DFT-r2SCAN predicts that a Ga atom (bonded to 5 O; to 4 O without the defect; 2.77 Å from the defect) at an O vacancy holding two H (charge +2; as one H on metal and a hydroxyl; the missing O was bonded to 1 In and 2 Ga; nearest metals Ga at 1.9 Å, In at 1.9 Å, Ga at 3.1 Å, Ga at 3.2 Å and Ga at 3.6 Å) in amorphous InGaZnO_x (In/Ga/Zn molar ratio 2/3/1) (remark: not checked against measurements; a learned potential made the glass; includes a lasting rearrangement of the glass; without the cell's charged background, about 0.2 eV higher per unit of positive charge; with the core hole its sign may differ) has an initial-state gallium 1s core-electron binding energy minus its mean value in the film without defects of -0.23 eV and an initial-state Ga 1s core-level binding energy shift relative to the same atom in the defect-free structure of 0.05 eV.

DFT-r2SCAN predicts that a Ga atom (bonded to 4 O; 3.96 Å from the defect) at interstitial H (charge -1; as a hydroxyl; nearest metals Ga at 2.4 Å, Ga at 2.4 Å, Ga at 2.6 Å, Ga at 2.9 Å and Ga at 3.0 Å) in non-crystalline Ga-Zn oxide of metal composition Ga:Zn = 2:1 (remark: not checked against measurements; a learned potential made the glass; metals trap two of the electrons; includes a lasting rearrangement of the glass; without the cell's charged background, about 0.2 eV higher per unit of positive charge; with the core hole its sign may differ) has an initial-state gallium 1s core-electron binding energy minus its mean value in the film without defects of 0.27 eV and an initial-state Ga 1s core-level binding energy shift relative to the same atom in the defect-free structure of -0.02 eV.

DFT-r2SCAN gives a Ga atom (bonded to 4 O; 3.88 Å from the defect) at an O vacancy holding one H (charge +1; as H on metal; the missing O was bonded to 3 Ga and 1 Zn; nearest metals Ga at 1.7 Å, Ga at 2.1 Å, Ga at 2.3 Å, Zn at 2.8 Å and Ga at 3.5 Å) in non-crystalline Ga-Zn oxide of metal composition Ga:Zn = 5:1 (remark: not checked against measurements; a learned potential made the glass; without the cell's charged background, about 0.2 eV higher per unit of positive charge; with the core hole its sign may differ) an initial-state gallium 1s core-electron binding energy minus its mean value in the film without defects of 0.28 eV and an initial-state Ga 1s core-level binding energy shift relative to the same atom in the defect-free structure of 0.09 eV.

DFT-r2SCAN predicts that a Ga atom (bonded to 5 O; 3.69 Å from the defect) at interstitial H (charge -1; as H on metal; nearest metals Zn at 1.7 Å, Zn at 1.7 Å, Ga at 3.1 Å, Ga at 3.2 Å and Ga at 3.4 Å) in non-crystalline Ga-Zn oxide of metal composition Ga:Zn = 1:1 (remark: not checked against measurements; a learned potential made the glass; usually not the lowest form at this charge; without the cell's charged background, about 0.2 eV higher per unit of positive charge; with the core hole its sign may differ) has an initial-state gallium 1s core-electron binding energy minus its mean value in the film without defects of 0.03 eV and an initial-state Ga 1s core-level binding energy shift relative to the same atom in the defect-free structure of -0.14 eV.

DFT-r2SCAN gives a Ga atom (bonded to 5 O; 2.64 Å from the defect) at an O vacancy holding one H (charge +1; as H on metal; the missing O was bonded to 1 In, 2 Ga and 1 Zn; nearest metals Ga at 1.8 Å, In at 2.0 Å, Ga at 2.6 Å, Zn at 3.1 Å and Ga at 3.2 Å) in amorphous InGaZnO_x (In/Ga/Zn molar ratio 3/2/1) (remark: not checked against measurements; a learned potential made the glass; without the cell's charged background, about 0.2 eV higher per unit of positive charge; with the core hole its sign may differ) an initial-state gallium 1s core-electron binding energy minus its mean value in the film without defects of 0.26 eV and an initial-state Ga 1s core-level binding energy shift relative to the same atom in the defect-free structure of 0.15 eV.

DFT-r2SCAN predicts that a Ga atom (bonded to 5 O; to 4 O without the defect; 2.46 Å from the defect) at interstitial H (charge -1; as a hydroxyl; nearest metals Ga at 2.5 Å, Zn at 2.7 Å, Ga at 2.8 Å, Zn at 2.9 Å and In at 2.9 Å) in amorphous InGaZnO_x (In/Ga/Zn molar ratio 1/3/6) (remark: not checked against measurements; a learned potential made the glass; metals trap two of the electrons, and in HSE06 such forms are almost never as stable as charge +1; includes a lasting rearrangement of the glass; without the cell's charged background, about 0.2 eV higher per unit of positive charge; with the core hole its sign may differ) has an initial-state gallium 1s core-electron binding energy minus its mean value in the film without defects of -0.30 eV and an initial-state Ga 1s core-level binding energy shift relative to the same atom in the defect-free structure of -0.33 eV.

DFT-r2SCAN predicts that a Ga atom (bonded to 5 O; to 4 O without the defect; 2.37 Å from the defect) at an O vacancy (charge +2; the missing O was bonded to 1 In and 2 Ga; nearest metals In at 2.1 Å, Ga at 2.2 Å, Ga at 2.4 Å, Ga at 3.0 Å and Ga at 3.7 Å) in amorphous In-Ga oxide (In:Ga = 1:2) (remark: not checked against measurements; a learned potential made the glass; includes a lasting rearrangement of the glass; without the cell's charged background, about 0.2 eV higher per unit of positive charge; with the core hole its sign may differ) has an initial-state gallium 1s core-electron binding energy minus its mean value in the film without defects of 0.21 eV and an initial-state Ga 1s core-level binding energy shift relative to the same atom in the defect-free structure of 0.56 eV.

DFT-r2SCAN predicts that a Ga atom (bonded to 4 O; 2.88 Å from the defect) at interstitial H (charge -1; as a hydroxyl; nearest metals Ga at 2.4 Å, In at 2.5 Å, In at 2.6 Å, Ga at 2.9 Å and In at 3.1 Å) in amorphous In-Ga-Zn oxide (In:Ga:Zn = 3:1:1) (remark: not checked against measurements; a learned potential made the glass; it may ionize in a larger cell; metals trap two of the electrons, and in HSE06 such forms are almost never as stable as charge +1; includes a lasting rearrangement of the glass; without the cell's charged background, about 0.2 eV higher per unit of positive charge; with the core hole its sign may differ) has an initial-state gallium 1s core-electron binding energy minus its mean value in the film without defects of 0.05 eV and an initial-state Ga 1s core-level binding energy shift relative to the same atom in the defect-free structure of 0.14 eV.

DFT-r2SCAN predicts that a Ga atom (bonded to 4 O; 2.67 Å from the defect) at interstitial H (charge +1; as a hydroxyl; nearest metals Zn at 2.4 Å, Zn at 2.4 Å, In at 2.6 Å, Ga at 2.7 Å and In at 2.9 Å) in amorphous InGaZnO_x (In/Ga/Zn molar ratio 5/1/6) (remark: not checked against measurements; a learned potential made the glass; without the cell's charged background, about 0.2 eV higher per unit of positive charge; with the core hole its sign may differ) has an initial-state gallium 1s core-electron binding energy minus its mean value in the film without defects of 0.14 eV and an initial-state Ga 1s core-level binding energy shift relative to the same atom in the defect-free structure of 0.17 eV.

DFT-r2SCAN gives a Ga atom (with a share of the trapped electrons; neighbours O at 1.88, 2.06, 2.07 and 2.12 Å; nearest metal Zn at 2.47 Å; 1.58 Å from the defect) at an O vacancy (charge 0; the missing O was bonded to 1 Ga and 2 Zn; nearest metals Zn at 1.3 Å, Ga at 1.6 Å, Zn at 2.2 Å, Zn at 3.4 Å and Ga at 3.4 Å) in non-crystalline Ga-Zn oxide of metal composition Ga:Zn = 1:2 (remark: not checked against measurements; a learned potential made the glass; with the core hole its sign may differ) an initial-state gallium 1s core-electron binding energy minus its mean value in the film without defects of 0.25 eV and an initial-state Ga 1s core-level binding energy shift relative to the same atom in the defect-free structure of 0.42 eV.

DFT-r2SCAN gives a Ga atom (bonded to 4 O; 2.95 Å from the defect) at interstitial H (charge -1; as H on metal; nearest metals Zn at 1.6 Å, Zn at 1.7 Å, Zn at 2.5 Å, Zn at 3.0 Å and Ga at 3.0 Å) in amorphous Ga-Zn oxide (Ga:Zn = 1:5) (remark: not checked against measurements; a learned potential made the glass; usually not the lowest form at this charge; includes a lasting rearrangement of the glass; without the cell's charged background, about 0.2 eV higher per unit of positive charge; with the core hole its sign may differ) an initial-state gallium 1s core-electron binding energy minus its mean value in the film without defects of -0.72 eV and an initial-state Ga 1s core-level binding energy shift relative to the same atom in the defect-free structure of -0.68 eV.

DFT-r2SCAN predicts that a Ga atom (bonded to 5 O; 3.85 Å from the defect) at an O vacancy holding two H (charge 0; as two H on metals; the missing O was bonded to 3 Ga and 1 Zn; nearest metals Ga at 1.7 Å, Ga at 2.0 Å, Ga at 2.4 Å, Zn at 2.7 Å and Ga at 3.5 Å) in amorphous InGaZnO_x (In/Ga/Zn molar ratio 1/4/1) (remark: not checked against measurements; a learned potential made the glass; with the core hole its sign may differ) has an initial-state gallium 1s core-electron binding energy minus its mean value in the film without defects of -0.09 eV and an initial-state Ga 1s core-level binding energy shift relative to the same atom in the defect-free structure of -0.11 eV.

DFT-r2SCAN predicts that a Ga atom (bonded to 5 O; 3.07 Å from the defect) at an O vacancy (charge +2; the missing O was bonded to 1 Ga and 2 Zn; nearest metals Zn at 2.1 Å, Ga at 2.1 Å, Zn at 2.9 Å, In at 2.9 Å and Ga at 3.1 Å) in melt-quenched amorphous InGaZnO4 (quench rate 3 K/ps) (remark: not checked against measurements; a learned potential made the glass; includes a lasting rearrangement of the glass; without the cell's charged background, about 0.2 eV higher per unit of positive charge; with the core hole its sign may differ) has an initial-state gallium 1s core-electron binding energy minus its mean value in the film without defects of -0.10 eV and an initial-state Ga 1s core-level binding energy shift relative to the same atom in the defect-free structure of -0.02 eV.

DFT-r2SCAN gives a Ga atom (with a share of the trapped electrons; neighbours O at 1.96, 2.01, 2.02 and 2.11 Å; nearest metal Ga at 2.45 Å; 3.15 Å from the defect) at interstitial H (charge -1; as a hydroxyl; nearest metals Ga at 2.3 Å, Ga at 2.8 Å, Ga at 2.8 Å, Ga at 2.8 Å and Ga at 3.2 Å) in non-crystalline In-Ga oxide of metal composition In:Ga = 1:5 (remark: not checked against measurements; a learned potential made the glass; the structure isn't a minimum in HSE06; metals trap two of the electrons, and in HSE06 such forms are almost never as stable as charge +1; without the cell's charged background, about 0.2 eV higher per unit of positive charge; with the core hole its sign may differ) an initial-state gallium 1s core-electron binding energy minus its mean value in the film without defects of -0.21 eV and an initial-state Ga 1s core-level binding energy shift relative to the same atom in the defect-free structure of -0.21 eV.

DFT-r2SCAN gives a Ga atom (neighbours O at 1.91, 1.93, 1.95 and 2.05 Å; H at 1.59 Å; nearest metal Ga at 3.00 Å; 1.59 Å from the defect) at an O vacancy holding one H (charge -1; as H on metal; the missing O was bonded to 1 In, 1 Ga and 1 Zn; nearest metals Zn at 1.5 Å, Ga at 1.8 Å, In at 2.0 Å, Ga at 2.7 Å and Zn at 3.5 Å) in amorphous InGaZnO_x (In/Ga/Zn molar ratio 2/1/1) (remark: not checked against measurements; a learned potential made the glass; the structure isn't a minimum in HSE06; it may ionize in a larger cell; metals trap two of the electrons, and in HSE06 such forms are almost never as stable as charge +1; without the cell's charged background, about 0.2 eV higher per unit of positive charge; with the core hole its sign may differ) an initial-state gallium 1s core-electron binding energy minus its mean value in the film without defects of -0.35 eV and an initial-state Ga 1s core-level binding energy shift relative to the same atom in the defect-free structure of -0.77 eV.

DFT-r2SCAN gives a Ga atom (neighbours O at 1.81, 1.85, 1.87 and 1.88 Å; nearest metal Zn at 2.88 Å) in amorphous InGaZnO_x (In/Ga/Zn molar ratio 2/1/3) (defect-free, quenched sample 4) (remark: not checked against measurements; a learned potential made the glass) an initial-state gallium 1s core-electron binding energy minus its mean value in the film without defects of -0.20 eV.

DFT-r2SCAN predicts that a Ga atom (bonded to 4 O and 1 H; to 4 O without the defect; 1.80 Å from the defect) at an O vacancy holding one H (charge -1; as H on metal; the missing O was bonded to 1 In and 2 Ga; nearest metals Ga at 1.9 Å, Ga at 1.9 Å, Zn at 3.0 Å, Ga at 3.1 Å and Ga at 3.2 Å) in amorphous In-Ga-Zn oxide (In:Ga:Zn = 1:2:1) (remark: not checked against measurements; a learned potential made the glass; it may ionize in a larger cell; metals trap two of the electrons, and in HSE06 such forms are almost never as stable as charge +1; includes a lasting rearrangement of the glass; without the cell's charged background, about 0.2 eV higher per unit of positive charge; with the core hole its sign may differ) has an initial-state gallium 1s core-electron binding energy minus its mean value in the film without defects of -0.01 eV and an initial-state Ga 1s core-level binding energy shift relative to the same atom in the defect-free structure of 0.04 eV.

DFT-r2SCAN gives a Ga atom (bonded to 4 O and 1 H; to 4 O without the defect; 1.78 Å from the defect) at an O vacancy holding one H (charge +1; as H on metal; the missing O was bonded to 3 Ga; nearest metals Ga at 1.8 Å, Ga at 2.2 Å, Ga at 2.3 Å, Ga at 3.1 Å and Ga at 3.6 Å) in a-Ga2O3 (remark: not checked against measurements; a learned potential made the glass; without the cell's charged background, about 0.2 eV higher per unit of positive charge; with the core hole its sign may differ) an initial-state gallium 1s core-electron binding energy minus its mean value in the film without defects of 0.21 eV and an initial-state Ga 1s core-level binding energy shift relative to the same atom in the defect-free structure of 0.33 eV.

DFT-r2SCAN predicts that a Ga atom (bonded to 4 O; 3.47 Å from the defect) at interstitial H (charge +1; as a hydroxyl; nearest metals Zn at 2.5 Å, Ga at 2.5 Å, Zn at 2.5 Å, In at 2.7 Å and In at 2.7 Å) in amorphous InGaZnO_x (In/Ga/Zn molar ratio 2/1/2) (remark: not checked against measurements; a learned potential made the glass; includes a lasting rearrangement of the glass; without the cell's charged background, about 0.2 eV higher per unit of positive charge; with the core hole its sign may differ) has an initial-state gallium 1s core-electron binding energy minus its mean value in the film without defects of -0.13 eV and an initial-state Ga 1s core-level binding energy shift relative to the same atom in the defect-free structure of -0.21 eV.

DFT-r2SCAN gives a Ga atom (bonded to 5 O; 3.71 Å from the defect) at an O vacancy holding one H (charge -1; as H on metal; the missing O was bonded to 2 In and 2 Zn; nearest metals In at 1.7 Å, In at 2.1 Å, Zn at 2.3 Å, Zn at 2.3 Å and In at 3.2 Å) in amorphous In-Ga-Zn oxide (In:Ga:Zn = 4:2:3) (remark: not checked against measurements; a learned potential made the glass; metals trap two of the electrons, and in HSE06 such forms are almost never as stable as charge +1; without the cell's charged background, about 0.2 eV higher per unit of positive charge; with the core hole its sign may differ) an initial-state gallium 1s core-electron binding energy minus its mean value in the film without defects of 0.13 eV and an initial-state Ga 1s core-level binding energy shift relative to the same atom in the defect-free structure of 0.11 eV.